Computed values

Compound, Space group, System, Method, Surface energy [J/m2]
Rb4GaI5(110) surface, I4, 15.9-Å-thick slab, GGA-PBEsol, 0.14